First-principles data

HSE predicts that a complex of O at the N position and a vacant N site in beta-Si3N4 in P63/m (global-minimum configuration found for each charge state) (remark: its two charges lie on unlike sites or axes; not checked against measurements) has a trap level Et − Ev (0/-) of 4.15 eV, a pressure dependence of the (0/-1) level above EV, d(ET − EV)/dP of 5 meV/GPa and a ∂(E_CBM − ε(0/-1))/∂P of 9 meV/GPa.
HSE gives a Ni interstitial defect in 4H-SiC (remark: a lower state may be missing; less sure for a partly filled d or f shell; the host's gap may be too narrow; this method missed its lab check) a trap level Et − Ev (2+/+) of 0.42 eV, a trap depth Ec − Et (2+/+) of 2.72 eV, a trap level Et − Ev (+/0) of 0.68 eV and a trap depth Ec − Et (+/0) of 2.46 eV.
HSE gives H at the N position in monoclinic Al7ScN8 in Cm (ordered alloy, 4b site with 3 Al and 1 Sc nearest neighbors at an average distance of 1.91 Å) (remark: the host's gap may be too narrow) a trap level Et − Ev (0/-) of 4.14 eV, a trap depth Ec − Et (0/-) of 1.24 eV, a trap level Et − Ev (-/2-) of 4.77 eV and a trap depth Ec − Et (-/2-) of 0.61 eV.
r²SCAN gives a C interstitial defect in monoclinic Ga2O3 (spin state with total moment 0 μB for defect charge +4 and 1 μB for defect charge +3) (remark: one charge is never the lowest (negative U); this method missed its lab check) a trap level Et − Ev (4+/3+) of 1.73 eV and a trap depth Ec − Et (4+/3+) of 1.29 eV.
HSE gives B at the Si position in quartz (SiO2) in P3221 (global-minimum configuration found for each charge state) (remark: not checked against measurements) a trap level Et − Ev (0/-) of 1.96 eV, a pressure dependence of the (0/-1) level above EV, d(ET − EV)/dP of -59 meV/GPa and a ∂(E_CBM − ε(0/-1))/∂P of 164 meV/GPa.
HSE gives Ti at the Li position in ferroelectric NbLiO3 (remark: less sure for a partly filled d or f shell; a charge may not be stable; the host's gap is unsure; this method missed its lab check) a trap level Et − Ev (2+/+) of 4.57 eV and a trap depth Ec − Et (2+/+) of 0.66 eV.
HSE predicts that Se at the O position in monoclinic ZrO2 (Wyckoff position 4e, coordinated by 3 Zr and 1 O at an average distance of 2.21 Å) (remark: an unsure finite-size correction; the host's gap may be too narrow) has a trap level Et − Ev (6+/4+) of 1.02 eV and a trap depth Ec − Et (6+/4+) of 4.24 eV.
DD-r2SCAN predicts that a C interstitial defect in wurtzite AlN in P63mc (spin-polarized, total moment 0 μB at charge state +2 and 1 μB at charge state +1, not the lowest-energy structure but a metastable one at charge state +2) has a trap level Et − Ev (2+/+) of 2.52 eV and a trap depth Ec − Et (2+/+) of 4.12 eV.
HSE gives Li at the In position in cubic InP in F-43m (spin state with total moment 0 μB for defect charge 0 and 1 μB for defect charge -1) a trap level Et − Ev (0/-) of 0.06 eV and a trap depth Ec − Et (0/-) of 1.28 eV.
G₀W₀@r2SCAN + r2SCAN relaxation energies gives interstitial Ni in wurtzite ZnO in P63mc (remark: a lower state may be missing; less sure for a partly filled d or f shell; a charge may not be stable; the host's gap may be too narrow; a doubtful quasiparticle; not converged with the cell's size; not checked against measurements) a trap level Et − Ev (+/0) of 2.99 eV.
HSE06 on r2SCAN geometries predicts that an extra Ru atom in borophosphosilicate glass with 3 B and 2 P per 14 Si (averaged over the lowest-energy site in each cell) (remark: not checked against measurements; the glass is a bond-switching model; inside a band) has a trap level Et − Ev (3+/2+) of -0.22 eV.
DD-RSH-CAM gives Mn on Al's site in InAl7N8 in Cm (an ordered alloy, on the 4b site with 4 N neighbours at a mean 1.90 Å) (remark: less sure for a partly filled d or f shell; a charge may not be stable; this method missed its lab check) a trap level Et − Ev (2+/+) of 0.29 eV and a trap depth Ec − Et (2+/+) of 4.93 eV.
HSE gives a H interstitial defect in zinc blende GaAs (remark: spin-orbit coupling matters here, and is left out) a trap level Et − Ev (+/-) of 0.91 eV and a trap depth Ec − Et (+/-) of 0.45 eV.
HISS gives a H interstitial defect in o-HfO2 in Pca21 (spin-polarized, total moment 1 μB at charge state 0 and 0 μB at charge state -1, not the lowest-energy structure but a metastable one at charge state 0) (remark: one charge is never the lowest (negative U); this method missed its lab check) a trap level Et − Ev (0/-) of 3.15 eV and a trap depth Ec − Et (0/-) of 3.82 eV.
HSE predicts that C at the Se position in hexagonal CdSe (remark: spin-orbit coupling matters here, and is left out; a charge may not be stable) has a trap level Et − Ev (3+/2+) of 0.03 eV, a trap depth Ec − Et (3+/2+) of 1.55 eV, a trap level Et − Ev (-/2-) of 1.47 eV and a trap depth Ec − Et (-/2-) of 0.11 eV.
DD-RSH-CAM predicts that Cl at the Sb position in GaSb-I (remark: an unsure finite-size correction; spin-orbit coupling matters here, and is left out) has a trap level Et − Ev (2+/0) of 0.39 eV and a trap depth Ec − Et (2+/0) of 0.62 eV.